When the aqueous cleavage of the Si-O bond of Si(OH)2F-OSiH3 (a cluster model of SiO2) by H3PO4 (3 further explicit waters, etchant at 1 mol/L, associative path) is calculated with ωB97M-V/SMD//B3LYP-D4 (remark: this method missed its lab check; the change with temperature is unreliable), the largest free energy barrier at 80 °C measured from the reactants or any preceding minimum is 82.3 kJ/mol, the base-10 logarithm of the per-bond Eyring rate in s⁻¹ at 80 °C and an etchant concentration of 1 mol L⁻¹ is 0.7, the largest free energy barrier at 160 °C measured from the reactants or any preceding minimum is 99.8 kJ/mol and the base-10 logarithm of the per-bond Eyring rate in s⁻¹ at 160 °C and an etchant concentration of 1 mol L⁻¹ is 0.9.

We ran DFT (r2SCAN) on an O atom (bonded to 2 Ga and 1 Zn; 2.71 Å from the defect) at an O vacancy holding one H (charge +1; as H on metal; the missing O was bonded to 2 Ga and 2 Zn; nearest metals Zn at 1.6 Å, Zn at 1.9 Å, Ga at 3.1 Å, Zn at 3.1 Å and Ga at 3.2 Å) in amorphous GaZnO_x (Ga/Zn = 1/1) (remark: not checked against measurements; a learned potential made the glass; includes a lasting rearrangement of the glass; without the cell's charged background, about 0.2 eV higher per unit of positive charge; with the core hole its sign may differ) and found that its initial-state oxygen 1s core-electron binding energy minus its mean value in the film without defects is -0.03 eV and its initial-state chemical shift of the O 1s XPS binding energy from the same atom's defect-free value is 0.19 eV.

We ran PBEsol + Landauer transport on Mn substituting for Ti at the (011) twin boundary in C54 TiSi2 (0.88 solute atoms per nm², with a the shortest axis and c the longest) (remark: the same calculation in r2SCAN missed its lab check on pure metals' clean boundaries; the solute hardly binds there; the solute's site lies off the boundary plane; what a magnetic solute adds depends strongly on the functional; the functionals differ on the solute's moment; may not be converged; its magnetic state is unsure) and found that its spin-up specific resistance is 2.14 fΩ m² and its spin-down specific resistance is 2.14 fΩ m².

We ran LAK on r2SCAN geometries on an In atom (bonded to 6 O; 2.61 Å from the defect) at interstitial H (charge +1; as a hydroxyl; nearest metals Zn at 2.3 Å, In at 2.5 Å, In at 2.6 Å, Ga at 2.8 Å and Zn at 3.0 Å) in InGaZnO4 in the amorphous phase (remark: such values missed their lab check, which had only other elements; a learned potential made the glass) and found that its ¹¹⁵In quadrupolar coupling constant C_Q is 126 MHz.

We ran transition-state theory on HSE06-D3(BJ)//r2SCAN+rVV10 on the reaction NH2* + CF3C2H4SH → C3H4F3S* + NH3 on a-Si3N4 surface bearing 4.3 NH2 groups and 4.3 NH groups per nm² (1.16 nm² cell, gas at 10 Pa) (remark: r2SCAN+rVV10 missed its lab check on sticking probabilities; its edge-sharing tetrahedra may be unusually reactive; one patch of a glass that a learned potential made; the slab has a lower form) and found that its log₁₀ of the net reaction rate per surface site (s⁻¹) at 150 °C, side reactions ignored is -4.2, its log₁₀ of the net reaction rate per surface site (s⁻¹) at 250 °C, side reactions ignored is -3.7, its log₁₀ of the net reaction rate per surface site (s⁻¹) at 350 °C, side reactions ignored is -3.4 and its log₁₀ of the net reaction rate per surface site (s⁻¹) at 450 °C, side reactions ignored is -3.2.

We ran r2SCAN+rVV10 on HBr/hydroxylated m-HfO2(001), bridging OH density 7.6 nm⁻² (coverage 0.95 per nm², reacted: split into Br (on Hf) and H (on O), 1 Br-H bond opened) (remark: not checked against measurements; other products may be lower) and found that its ΔE_ads, reactive, from the gas phase (exothermic < 0) is -1.71 eV.

When Dy-substituted polar orthorhombic HfO2 with Dy on 6.25% of cation sites and 1.56% of the O sites vacant to compensate it (stress-free, one quasi-random Hf30Dy2O63 cell) is calculated with r2SCAN+rVV10, the direction-averaged clamped-strain static permittivity is 21.1, the static dielectric constant along the long a axis at fixed strain is 18.7, the clamped static relative permittivity along b is 22.4 and the clamped static relative permittivity along the polar axis c is 22.2.

When a-In-Zn-O (In:Zn = 1:3) containing an O_i defect (charge 0, as a peroxide ion, with O bonded to Zn at 1.95 Å, In at 2.21 Å, and O bonded to Zn at 1.95 Å, Zn at 2.06 Å) is calculated with DFT (r2SCAN) (remark: a learned potential made the glass), the bond distance R_O–O is 1.485 Å, the largest harmonic vibrational wavenumber with only the defect atoms free to move is 870 cm⁻¹ and the ⟨q_Bader⟩ of those O atoms is -0.71 e.

When the band of the Si-O stretch of OH bonded to Si (mixed with the bend of OH bonded to Si; motion of the slab's own bonds; 3 modes per cell) at the reacting site before the step O-H* + SiMe2(NMe2)2 → O-SiMe2(NMe2)* + HNMe2 on α-cristobalite SiO2(101) with 4.9 single silanols per nm² (1.6 nm² cell) is calculated with r2SCAN+rVV10 (remark: such values missed their lab check in r2SCAN+rVV10), the harmonic frequency ω of the band's lowest-frequency mode is 891 cm⁻¹, the highest harmonic normal-mode frequency within the band is 917 cm⁻¹, the harmonic frequency ω seen with the IR field perpendicular to the surface plane is 914 cm⁻¹ and the harmonic wavenumber for an electric field parallel to the surface is 900 cm⁻¹.

When N out-diffusion at the Si-terminated tetragonal MoSi2(112) surface (1.2 N atoms/nm², from its most stable site up to 2.15 Å deep to that on the surface) is calculated with rev-vdW-DF2 + harmonic transition-state theory (remark: not checked against measurements), the decimal logarithm of the rate constant k in reciprocal seconds at 200 °C is 8.6, the decimal logarithm of the rate constant k in reciprocal seconds at 300 °C is 9.4 and the decimal logarithm of the rate constant k in reciprocal seconds at 400 °C is 10.0.

We ran r2SCAN+rVV10 on the reaction O-[C3H9Si]* + Hf(NMe2)4 → O-Hf(NMe2)3* + [C3H9Si]NMe2 (Hf(NMe2)4 = tetrakis(dimethylamido)hafnium) at a full inhibitor layer of (dimethylamino)trimethylsilane (bound by SiMe3(NMe2) + H* → SiC3H9* + C2H7N; 2.7 per nm²) on amorphous WO3, OH coverage 4.1 nm⁻² (native WOx model) (1.46 nm² cell) (remark: a surface atom is drawn up, over an unknown barrier; an unconfirmed saddle; one patch of a glass that a learned potential made) and found that its QTAIM charge of the reacting O atom at the transition state is -1.34 e, its QTAIM charge of the reacting Si atom at the transition state is 2.99 e, its QTAIM charge of the reacting Hf atom at the transition state is 2.46 e and its QTAIM charge of the reacting N atom at the transition state is -1.39 e.

We ran r2SCAN-D4//ωB97X-D3(BJ) on the gas-phase dissociative ionization e⁻ + ReO3(OH) → ReO3⁺ + OH + 2 e⁻ (remark: not checked against measurements) and found that its thermodynamic energy threshold E_thr at 0 K is 15.18 eV.

When Ta(NMe2)5 adsorbed on bare bixbyite Y2O3(111) (coverage 0.52 per nm², intact) is calculated with rev-vdW-DF2//r2SCAN+rVV10 (remark: not checked against measurements), the E_ad (negative values indicate attraction to the surface) is -1.79 eV.

We ran r2SCAN + Boltzmann transport with a constant relaxation time on LaAuSn in P63mc (r2SCAN structure) (remark: this method missed its lab check on Hall coefficients for a constant mean free path; its Fermi surface is small, so slight doping could change this greatly) and found that its ordinary low-field Hall coefficient R_H for B ∥ a at 295 K (negative for electrons) is 399 ×10⁻¹⁰ m³/C, its low-field ordinary R_H (295 K, H ∥ c) is 636 ×10⁻¹⁰ m³/C and its ordinary Hall coefficient R_0 in the weak-field limit at 295 K, averaged over directions (negative for electron-like carriers) is 478 ×10⁻¹⁰ m³/C.

We ran r2SCAN+rVV10 on adsorbed Ta cluster of size n = 6 on Cu(111) (lowest form found, unreacted with the surface) (remark: this method missed its lab check; a larger cell may hold a lower, longer shape; rests on an intact structure that is metastable against reacting with the surface) and found that its reaction energy for dissociation into adsorbed fragments of 3 and 3 atoms is 3.28 eV.

When an isolated slab with 5 metal-atom layers built from bulk ferroelectric Pca21 Hf0.5Zr0.5O2 in the (110) orientation (polar axis c, Hf and Zr in alternate planes, bare) is calculated with r2SCAN+rVV10 (remark: not checked against measurements), the cation layer 1 effective coordination number (layers numbered from the higher-vacuum-level side) is 4.3, the cation layer 2 effective coordination number (layers numbered from the higher-vacuum-level side) is 6.6, the cation layer 3 effective coordination number (layers numbered from the higher-vacuum-level side) is 6.8, the cation layer 4 effective coordination number (layers numbered from the higher-vacuum-level side) is 6.6 and the cation layer 5 effective coordination number (layers numbered from the higher-vacuum-level side) is 5.3.